r²SCAN+rVV10 gives the ligand transfer F* + AlH(CH3)2 → H* + AlF(CH3)2, which hands H to a top Ga atom (originally bonded to 3 F and 2 O) on fluorinated β-Ga2O3(010), θ(F) = 11.6 nm⁻² (1.37 nm² cell) (remark: this method missed its lab check on barriers; a lower path may exist; the surface is metastable, as it has a lower form) an activation barrier (from the adsorbed state) of 0.51 eV, a transition-state energy (relative to the separated reactants) of -2.34 eV, a reverse barrier (from the adsorbed products) of 0.17 eV and an overall barrier (largest rise from any state to a later one, desorption included) of 1.80 eV.
ωB97M-V//r²SCAN+rVV10 predicts that the reaction Al(CH3)3(g) → Al(CH3)2* + CH3* (dissociative adsorption; Al(CH3)2 goes to the N rest atom and CH3 to the Ga adatom) at an adatom and the nearest rest atom (bare Ga and bare N) on clean GaN(000-1) with a 2×2 Ga-adatom reconstruction (1.05 nm² cell) (remark: r2SCAN+rVV10 missed its lab check on barriers; a barrierless path may exist) has an activation barrier (from the adsorbed state) of 0.01 eV, a transition-state energy (relative to the separated reactants) of -3.08 eV and a reverse barrier of 1.18 eV.
r²SCAN on r²SCAN+rVV10 geometries predicts that the reaction Si-O + H2O → Si-OH + H-O of one molecule with one Si-O bond in compacted amorphous SiO2 (at one 1.61 Å bond picked as typical, with the attacked Si bonded to 4 O, and the leaving O to 2 Si at an angle of 143° to the bond) (remark: barely checked against measurements; the glass is a bond-switching model; other bonds change too; probably about 0.2 eV too low, to judge by coupled cluster on molecules; includes the molecule's move from another atom, where it may react more easily) has an activation barrier (from the molecule's lowest state beside the bond) of 1.24 eV.
ωB97M-V//r²SCAN+rVV10 gives the etch step (*Ge)2(*SiH)GeH + H2O(g) + H2O(g) → (*Ge)2(*SiH)Ge(OH) + H2(g) + H2O(g) (H2O replacing H, with a second H2O as the proton's relay) on (100)-(2×1) Si0.5Ge0.5 with one H on each dimer atom (1.22 nm² cell) (remark: r2SCAN+rVV10 missed its lab check on barriers; one random arrangement of the alloy) an activation barrier (from the adsorbed state) of 2.18 eV, a transition-state energy (relative to the separated reactants) of 1.51 eV, a reverse barrier (from the adsorbed products) of 2.03 eV and an overall barrier (largest rise from any state to a later one, desorption included) of 2.18 eV.
optB88-vdW//r²SCAN+rVV10 gives the reaction MoOF4 → MoOF3* + F* on hydroxylated m-ZrO2(-111), bridging OH coverage 4.5 nm⁻² (1.33 nm² cell) (remark: r2SCAN+rVV10 missed its lab check on barriers; includes a rearrangement of the surface) an activation barrier (from the adsorbed state) of 1.25 eV.
r²SCAN+rVV10 gives the etch step (*Si)2SiF2 → the surface without it + SiF2(g) (SiF2 leaving; once the site has reacted with 1 F2) on Si(111):F with one F per top Si (1.15 nm² cell) (remark: this method missed its lab check on barriers; a lower path may exist; an adsorbed atom starts beneath the surface) an activation barrier of 2.50 eV.
rev-vdW-DF2//r²SCAN+rVV10 predicts that the reaction [C6H5N]H* + Ru(EtCp)(dmpd) → [C6H5N]Ru(EtCp)* + Hdmpd (Ru(EtCp)(dmpd) = (2,4-dimethylpentadienyl)(ethylcyclopentadienyl)ruthenium) at a full inhibitor layer of aniline (bound by aniline → C6H6N* + ½ H2; 4.5 per nm²) on clean TiN(100) surface (1.78 nm² cell) (remark: not checked against measurements; from a constrained structure, not a true saddle; its electronic state is in doubt) has an activation barrier (from the adsorbed state) of 7.33 eV.
r²SCAN+rVV10 gives the reaction AlMe2(OiPr) → AlCH3* + CH3* + C3H7O* (in which further bonds part too; AlMe2(OiPr) = isopropoxodimethylaluminium) on pristine Co(0001) (0.84 nm² cell) (remark: this method missed its lab check on barriers; a higher saddle may lie on the way; a lower path may exist; other bonds change too) an activation barrier (from the adsorbed state) of 0.70 eV, a transition-state energy (relative to the separated reactants) of -1.19 eV and a largest barrier from a minimum on the path itself of 0.84 eV.